When h-BN (No. 194) is calculated with rev-vdW-DF2, the lowest zone-center optical phonon frequency (negative if imaginary) is 47.43 cm-1, the average κ$_{L}$ at 300 K is 226.4 W/m·K, the κ$_{ph}$(300 K) perpendicular to the c axis is 336.6 W/m·K and the isotopically pure lattice thermal conductivity κ$_{pure}$ at 300 K, averaged over x, y and z is 279.1 W/m·K. Measurements on it find a thermal conductivity of 0.19 W/(cm K), or 19 W/(m K) (hexagonal, ceramic, 323 K, hot-pressed, parallel to pressing direction) and a thermal conductivity of 400 W/(m K) (hexagonal, in the basal plane, 298 K, bulk, approximate).

We ran DFT-LDA on L12 PtPd3 (Pm-3m) and found that its lowest zone-center optical phonon frequency (negative if imaginary) is 145.9 cm-1.

We ran DFT (PBEsol) on BaCaAg2Te2F2 (P4mm) (on the lattice of BaSrAg2Te2F2) and found that its lowest zone-center optical phonon frequency (negative if imaginary) is 41.53 cm-1.

When trigonal Ni$_{2}$AgCuIn$_{2}$ (No. 156) is calculated with HSE06 hybrid DFT, the lowest zone-center optical phonon frequency (negative if imaginary) is 79.42 cm-1.

We ran SevenNet-0 (machine-learned potential) on hexagonal TiAgZn (No. 187) and found that its lowest zone-center optical phonon frequency (negative if imaginary) is 37.84 cm-1.

We ran DFT (PBEsol) on SrMgMnPt2 (I-4m2) (remark: not the ground state) and found that its lowest zone-center optical phonon frequency (negative if imaginary) is 87.13 cm-1.

When rhombohedral ordered Na$_{0.5}$K$_{0.5}$H (No. 160) is calculated with r2SCAN meta-GGA, the lowest zone-center optical phonon frequency (negative if imaginary) is 68.33 cm-1, the orientationally averaged electronic relative permittivity ε$_{r}$,∞ is 2.761, the directionally averaged long-wavelength refractive index is 1.662 and the n$_{e}$ − n$_{o}$ is -0.011.

When trigonal TaWS$_{3}$Te (No. 156) is calculated with r2SCAN+D3(BJ), the lowest zone-center optical phonon frequency (negative if imaginary) is 23.48 cm-1.

When CdZnS2 (Pmn21) is calculated with SevenNet-l3i5 (machine-learned potential), the lowest zone-center optical phonon frequency (negative if imaginary) is 47.89 cm-1.

We ran PET-OMat-S (machine-learned potential) on tetragonal ordered Mg$_{0.5}$Cd$_{0.5}$SnAs$_{2}$ (No. 82) and found that its lowest zone-center optical phonon frequency (negative if imaginary) is 46.64 cm-1, its average κ$_{L}$ at 300 K is 6.399 W/m·K, its κ$_{ph}$(300 K) perpendicular to the c axis is 6.428 W/m·K, its c-axis component of the lattice thermal conductivity tensor at 300 K is 6.340 W/m·K and its isotopically pure lattice thermal conductivity κ$_{pure}$ at 300 K, averaged over x, y and z is 6.489 W/m·K.

We ran vdW-DF-cx on tetragonal Ir$_{3}$Li (No. 123) and found that its lowest zone-center optical phonon frequency (negative if imaginary) is 107.5 cm-1.

When monoclinic InAl$_{3}$Ga$_{3}$P$_{4}$Sb$_{3}$ (No. 8) is calculated with SevenNet-0+D3(BJ) (machine-learned potential), the lowest zone-center optical phonon frequency (negative if imaginary) is 35.90 cm-1.

We ran optPBE-vdW on triclinic SOF$_{2}$ (No. 1) and found that its lowest zone-center optical phonon frequency (negative if imaginary) is 63.31 cm-1.

We ran SevenNet-l3i5 (machine-learned potential) on tetragonal Sc$_{5}$Co$_{4}$Ni (No. 123) (uniaxial [100] strain of +2.4%, laterally clamped) and found that its lowest zone-center optical phonon frequency (negative if imaginary) is 43.44 cm-1.

When Au10InSn (C2/m) is calculated with r2SCAN meta-GGA, the lowest zone-center optical phonon frequency (negative if imaginary) is 31.23 cm-1.

We ran r2SCAN+D3(BJ)-ATM on HgHfCl6 (R-3) (+4.5% uniaxial strain along [0001], other dimensions held) and found that its lowest zone-center optical phonon frequency (negative if imaginary) is 44.59 cm-1, its orientationally averaged electronic relative permittivity ε$_{r}$,∞ is 4.065, its directionally averaged long-wavelength refractive index is 2.016 and its n$_{e}$ − n$_{o}$ is 0.084.